The (102) surface of TeF4 [P212121] was studied in r2SCAN+rVV10, where its E_surf equals 0.25 J/m^2.
Within r2SCAN+rVV10, the (10-1) triclinic Hg7 In32 Mo1 Se24 surface [No. 1] is found to have an E_surf of 0.42 J/m^2.
the (10-1) monoclinic B4 Mo1 Ti3 surface [No. 6] was studied in r²SCAN, where its E_surf equals 3.36 J/m^2.
the (411) anti-Th3P4-type La4Bi3 surface was studied in r2SCAN+rVV10, where its E_surf equals 0.95 J/m^2.
Within r²SCAN, the (111) surface of Hf4NiRh [F-43m] (no spin) is found to have an E_surf of 2.07 J/m^2.
the (100) tetragonal ordered Ba0.2Sr0.8TiO3 surface [No. 123] was studied in r²SCAN, where its E_surf equals 1.22 J/m^2.
the (211) tetragonal Cu1 P1 Zr4 surface [No. 124] was studied in r²SCAN, where its E_surf equals 1.75 J/m^2.
the (131) monoclinic Li2 O3 Pb1 surface [No. 15] was studied in r²SCAN, where its E_surf equals 0.72 J/m^2.
Within r²SCAN, the (001) surface of CaAsI [P21/m] is found to have an E_surf of 0.04 J/m^2.
the (011) orthorhombic Ca1 Mg2 Rh1 surface [No. 62] was studied in r²SCAN, where its E_surf equals 0.81 J/m^2.
the (0001) rhombohedral Ni1 Rh1 Sr2 surface [No. 160] was studied in r²SCAN, where its E_surf equals 0.25 J/m^2.
Within r2SCAN+rVV10, the (110) tetragonal Hg1 Se4 Si1 Tl2 surface [No. 121] is found to have an E_surf of 0.27 J/m^2.
Within r²SCAN, the (102) tetragonal Al1 Pt2 Zn1 surface [No. 123] is found to have an E_surf of 1.28 J/m^2.
the (0001) CdI2-type NiO2 surface (spin-restricted) was studied in r2SCAN+U+rVV10, where its E_surf equals 0.20 J/m^2.
Within r²SCAN, the (012) orthorhombic C4 Fe1 K2 O4 surface [No. 70] (spin-restricted) (remark: perhaps lowered by a distortion) is found to have an E_surf of 0.21 J/m^2.
Within r²SCAN, the (10-1) monoclinic ordered NiGe0.5Si0.5 surface [No. 11] (spin-restricted) is found to have an E_surf of 1.66 J/m^2.
Within r²SCAN, the (101) surface of AgPb16Zr12Ti3O48 [P1] (remark: may be polar) is found to have an E_surf of 0.90 J/m^2.
Experimentally, Ga (Cmce) has a mean surface energy of 0.767 J/m² (283 to 293 K). Within r2SCAN+rVV10, the (110) orthorhombic Ga surface [No. 64] is found to have an E_surf of 0.90 J/m^2.
Within r2SCAN+rVV10, the (221) cubic Li2 Pd1 Sb1 surface [No. 225] is found to have an E_surf of 0.70 J/m^2.
Within r²SCAN, the (10-1) triclinic Ba7 Mg1 O32 W8 surface [No. 1] is found to have an E_surf of 0.50 J/m^2.
The (10-11) surface of Ti2NbMo2 [R-3m] was studied in r²SCAN, where its E_surf equals 2.62 J/m^2.
Within r2SCAN+rVV10, the (103) tetragonal Be1 In2 Se4 surface [No. 82] is found to have an E_surf of 0.68 J/m^2.
Within r²SCAN, the (110) surface of NbW [Cmmm] is found to have an E_surf of 3.18 J/m^2.
Within r²SCAN, the (11-21) trigonal K3 O14 V5 surface [No. 157] (remark: perhaps lowered by a distortion) is found to have an E_surf of 0.51 J/m^2.
The (001) surface of Ag2P3 [C2/m] was studied in r²SCAN, where its E_surf equals 0.71 J/m^2.
Within GGA-PBEsol, a (100) slab of rhodarsenide (Rh2As) is found to have an E_surf of 1.65 J/m^2.
Within r2SCAN+rVV10, the (103) surface of defect chalcopyrite ZnGa2Se4 [I-4] is found to have an E_surf of 0.68 J/m^2.
Within r²SCAN, the (210) surface of HfMnAs [Pnma] is found to have an E_surf of 1.38 J/m^2.
The (111) surface of B33 ZrNi [Cmcm] (no spin) was studied in r²SCAN, where its E_surf equals 1.82 J/m^2.
Within r²SCAN, the (21-31) hexagonal Ga7 Pd12 Sr2 surface [No. 174] is found to have an E_surf of 1.18 J/m^2.
the (10-1) triclinic Au3 Ho1 N20 O56 surface [No. 2] was studied in r2SCAN+rVV10, where its E_surf equals 0.25 J/m^2.
Within r²SCAN, the (130) orthorhombic Cu1 Rh1 Zr1 surface [No. 63] is found to have an E_surf of 1.67 J/m^2.